DFT results

Mg on Mo's site in free-standing monolayer 2H-MoTe2 was studied in HSE06 (remark: such sites, shapes and spins missed their lab check), where its distance from the Mg atom to its nearest neighbour, Te (charge +1) equals 2.81 Å, its Bader charge of the Mg atom (charge +1) equals 1.60 e, its distance from the Mg atom to its nearest neighbour, Te (charge 0) equals 2.79 Å, its Bader charge of the Mg atom (charge 0) equals 1.60 e, its net spin moment (charge -1) equals 3 μB and its distance from the Mg atom to its nearest neighbour, Te (charge -1) equals 2.85 Å.